Simulation summary

triclinic CdScAlSe3Te (P1, triclinic) by MACE-MPA-0 (machine-learned potential) => shear modulus (Hill average) 12.52 GPa, Young's modulus (Hill average) 32.20 GPa, Poisson's ratio (Hill average) 0.286, longitudinal speed of sound in a polycrystal 3.120 km/s, transverse speed of sound in a polycrystal 1.709 km/s, elastic Debye temperature 181.8 K
monoclinic Al4PAsSb2 (Cm, monoclinic) by MACE-MPA-0 (machine-learned potential) => shear modulus (Hill average) 28.86 GPa, Young's modulus (Hill average) 75.32 GPa, highest zone-centre vibration of the computed cell 394.4 cm⁻¹, Poisson's ratio (Hill average) 0.305, Vickers hardness (empirical estimate) 4.357 GPa, longitudinal speed of sound in a polycrystal 5.257 km/s
tetragonal YPt3P (I4mm, tetragonal) by MACE-MPA-0 (machine-learned potential) => shear modulus (Hill average) 51.63 GPa, Young's modulus (Hill average) 140.6 GPa, elastic constant C11 211.4 GPa, elastic constant C12 131.5 GPa, elastic constant C13 146.2 GPa, elastic constant C33 281.7 GPa
monoclinic Sr3CaAu4P4 (C2/m, monoclinic) by GGA-PBEsol => shear modulus (Hill average) 39.07 GPa, Young's modulus (Hill average) 99.40 GPa, highest zone-centre vibration of the computed cell 314.6 cm⁻¹, energy of mixing from SrAuP and CaAuP in the P63/mmc structure 4.469 meV/atom, Poisson's ratio (Hill average) 0.272, longitudinal speed of sound in a polycrystal 4.032 km/s